First-principles data

1. In3S4(110) surface [Cmmm]: DFT (r2SCAN) ionization potential 5.7 eV
2. CsLi3Mg3Bi2Se2 [I-4m2], (001) surface: r2SCAN+rVV10 ionization potential 2.0 eV
3. LuGa(BO3)2(10-14) surface [R-3]: DFT (r2SCAN) ionization potential 7.0 eV
4. FeSeS(100) surface [P2_1/c], spin-paired calculation: r2SCAN+rVV10 ionization potential 5.0 eV
5. Cd2InSbS2 [Imm2], (010) surface: DFT (r2SCAN) ionization potential 5.0 eV
6. ZnAl2SiN4(102) surface [I-42m]: DFT (r2SCAN) ionization potential 5.4 eV
7. chalcopyrite MgSiAs2 [I-42d], (110) surface: DFT (r2SCAN) ionization potential 5.5 eV
8. Ga4Zr3O12(221) surface [P4/nbm]: DFT (r2SCAN) ionization potential 7.0 eV
9. bismuth tellurium iodide(0001) surface [R-3m]: r2SCAN+rVV10 ionization potential 5.8 eV
10. SrFe4O7 [P-31c], (10-10) surface: DFT (r2SCAN) ionization potential 5.3 eV
11. TiOBrF(010) surface [Cmcm]: r2SCAN+rVV10 ionization potential 7.5 eV
12. NaAl(CN2)2 [Pbcn], (001) surface: DFT (r2SCAN) ionization potential 6.1 eV
13. Cd4SiAs4(101) surface [P2_1]: r2SCAN+rVV10 ionization potential 4.8 eV
14. rock-salt yttrium(III) nitride(100) surface: DFT (r2SCAN) ionization potential 3.3 eV
15. AlVO2(OH)2(100) surface [C2/m]: r2SCAN+rVV10 ionization potential 3.3 eV
16. KMg2ScSe2S2(01-12) surface [P-3m1]: DFT (r2SCAN) ionization potential 5.0 eV
17. bismuth sesquioxide(110) surface [Iba2]: r2SCAN+rVV10 ionization potential 5.2 eV
18. CaV4O11(010) surface [Cmcm]: DFT (r2SCAN) ionization potential 8.8 eV
19. Mg2BeN2(101) surface [I4/mmm]: DFT (r2SCAN) ionization potential 4.5 eV
20. MgBe4Se4S(11-20) surface [R3m]: r2SCAN+rVV10 ionization potential 6.2 eV
21. hexagonal barium metatitanate(10-14) surface: DFT (r2SCAN) ionization potential 5.4 eV
22. DyBi2O4I [P4/mmm], (001) surface: DFT (r2SCAN) (remark: 4f levels left out) ionization potential 6.8 eV
23. Ba4In6O13 [Iba2], (100) surface: DFT (r2SCAN) ionization potential 5.5 eV
24. CaMo2O7(100) surface [P2_1]: DFT (r2SCAN) ionization potential 7.6 eV
25. LuBN2(100) surface [P2_1]: DFT (r2SCAN) ionization potential 5.7 eV
26. Sb2TeO8 [P21/c], (100) surface: DFT (r2SCAN) ionization potential 7.5 eV
27. Cu2Ta4O11(10-1) surface [C2/c]: r2SCAN+U ionization potential 5.8 eV
28. ScSbS3(001) surface [P2_1/m]: r2SCAN+rVV10 ionization potential 5.8 eV
29. Rb2HfO3(10-1) surface [P2_1/m]: DFT (r2SCAN) ionization potential 3.8 eV
30. Al5Sb4P(11-20) surface [R3m]: r2SCAN+rVV10 ionization potential 5.2 eV
31. HgBe3Te4 [I-42m], (102) surface: DFT (r2SCAN) ionization potential 5.5 eV
32. SiO(O2) [C2/c], (22-1) facet: DFT (r2SCAN) ionization potential 8.1 eV